First-principles data

hydroxylated α-Al2O3(1-102) surface with 4.1 terminal and 4.1 bridging OH groups per nm², surface Al atom (bonded to 5 O, and to O of the adsorbate; 1.7 Å below the adsorbate-free surface's top heavy atom) beside intact adsorbed MeOH, adsorption density 0.82 nm⁻² by r2SCAN ΔSCF on r2SCAN+rVV10 geometries (remark: its calibration, in a metal, may not carry over) -> Al 2p3/2 binding energy (referenced to the vacuum level of the adsorbate-free surface, calibrated to one measured line) 79.21 eV
clean Al(111) surface, surface Al atom (bonded to 7 Al, and to Cl and Ta of the adsorbate; 0.3 Å above the adsorbate-free surface's top heavy atom) beside the adsorbed product of the step TaCl5 → TaCl4* + Cl*, adsorption density 0.91 nm⁻² by PBEsol ΔSCF on r2SCAN+rVV10 geometries (remark: its lab check passed, but had no case like this; the product may have lower forms) -> Al 2p3/2 core-level binding energy relative to EF (calibrated against one experimental peak) 73.17 eV, EB(Al 2p3/2) − EB(substrate Al 2p3/2) 0.52 eV
AlN(0001) surface with three F atoms per four surface Al atoms, surface Al atom (bonded to 3 N, and to Cl of the adsorbate; 1.8 Å below the adsorbate-free surface's top heavy atom) beside intact adsorbed AlMe2Cl, adsorption density 1.00 nm⁻² by HSE06 ΔSCF on r2SCAN+rVV10 geometries (remark: its lab check passed, but had no case like this; the slab has an unscreened polarization field; the slab's own field lowers the top's lines by roughly 0.55 eV against the substrate's; its calibration, in a metal, may not carry over; at best metastable, as a reacted form is lower; a bond of the surface opens) -> Al 2p3/2 binding energy (referenced to the vacuum level of the adsorbate-free surface, calibrated to one measured line) 80.39 eV